First-principles data

Crystal, Case, Theory, Remark, Result
F on O's site in a stack of orthorhombic Hf0.5Zr0.5O2 between W(001) electrodes with 6.0 more O per nm², "orthorhombic Hf0.5Zr0.5O2 side of interface 2, 8.9 Å from the outer electrode plane, site with 2 Hf and 1 Zr nearest neighbors, sheet density 7.5×10¹³ cm⁻²", LAK, one site in one model, "charge state at the electrode Fermi level 1 e; Bader charge transfer from defect to electrode, in electrons gained by the electrode 0.40; atoms-in-molecules (AIM) net charge on the fluorine atom -0.83 e"
oxygen vacancy defect in a monoclinic-phase ZrO2(010) capacitor with top and bottom TiN(001) electrodes and 5.5 more oxygen atoms per nm², "in m-ZrO2, 6.7 Å from the outermost atomic plane of the electrode at interface 1, coordinated by 3 Zr, 9.2×10¹³ cm⁻²", DFT (r2SCAN), one site in one model, "charge state at the electrode Fermi level 2 e; Bader charge transfer from defect to electrode, in electrons gained by the electrode 0.74; shortest Zr···Zr distance across the vacancy site 3.58 angstrom"
H on O's site in a stack of monoclinic HfO2(001) between Ti3AlC(001) electrodes, "in m-HfO2, 8.7 Å from the outermost atomic plane of the electrode at interface 1, coordinated by 3 Hf, 7.5×10¹³ cm⁻²", hybrid DFT (HSE06), one site in one model; run without spin, "charge state at the electrode Fermi level 1 e; Bader charge transfer from defect to electrode, in electrons gained by the electrode 0.15; closest-neighbor bond length of the H atom, to Hf 2.13 angstrom; atoms-in-molecules (AIM) net charge on the hydrogen atom -0.64 e"
oxygen vacancy in TiN(001)/a-HfO2/TiN(001) stack with oxygen content raised by 5.2 atoms per nm², "in amorphous HfO2, 9.7 Å from the outermost electrode layer at interface 1, site with 4 Hf nearest neighbours, areal density 8.6×10¹³ cm⁻²", DFT (r2SCAN), one site in one model; only metastable here, "charge state at the electrode Fermi level 2 e; Bader charge transfer from defect to electrode, in electrons gained by the electrode 0.65; shortest Hf···Hf distance across the vacancy site 3.37 angstrom"
one H atom replacing O in a Mo(110)/m-HfO2(010)/Mo(110) heterostructure enriched in O by 5.6 atoms/nm², "in m-HfO2, 9.8 Å from the outermost atomic plane of the electrode at interface 1, coordinated by 3 Hf, 9.4×10¹³ cm⁻²", DFT (r2SCAN), one site in one model, "charge state at the electrode Fermi level 1 e; Bader charge transfer from defect to electrode, in electrons gained by the electrode 0.38; atoms-in-molecules (AIM) net charge on the hydrogen atom -0.64 e; closest-neighbor bond length of the H atom, to Hf 2.11 angstrom"
O vacancy in Ru(0001)/a-SiO2/Ru(0001) with Δn_O = +1.1 nm⁻², "in amorphous SiO2, 6.0 Å from the outermost electrode layer at interface 1, site with 2 Si nearest neighbours, areal density 10.5×10¹³ cm⁻²", DFT (r2SCAN), one site in one model, "charge state at the electrode Fermi level 0.00 e; Bader charge transfer from defect to electrode, in electrons gained by the electrode 0.00; shortest Si···Si distance across the vacancy site 2.36 angstrom"
oxygen vacancy defect in an amorphous HfO2 capacitor with top and bottom W(110) electrodes, "in amorphous HfO2, 7.4 Å from the outermost electrode layer at interface 1, site with 3 Hf nearest neighbours, areal density 8.8×10¹³ cm⁻²", hybrid DFT (HSE06), one site in one model; only metastable here, "charge state at the electrode Fermi level 2 e; Bader charge transfer from defect to electrode, in electrons gained by the electrode 0.70; shortest Hf···Hf distance across the vacancy site 3.37 angstrom"
O vacancy in W(110)/a-Al2O3/W(110) with Δn_O = +6.2 nm⁻², "in amorphous Al2O3, 9.5 Å from the outermost electrode layer at interface 2, site with 3 Al nearest neighbours, areal density 8.8×10¹³ cm⁻²", DFT (r2SCAN), one site in one model, "charge state at the electrode Fermi level 0.00 e; Bader charge transfer from defect to electrode, in electrons gained by the electrode 0.01; shortest Al···Al distance across the vacancy site 2.78 angstrom"
interstitial H in a stack of amorphous Al2O3 sandwiched between TiN(001) electrodes, "7.4 Å from the electrode surface plane at interface 1, inside amorphous Al2O3, 8.6×10¹³ cm⁻²", hybrid DFT (HSE06), one site in one model, "charge state at the electrode Fermi level -1 e; Bader charge transfer from defect to electrode, in electrons gained by the electrode -0.68; closest-neighbor bond length of the H atom, to Al 1.62 angstrom; atoms-in-molecules (AIM) net charge on the hydrogen atom -0.77 e"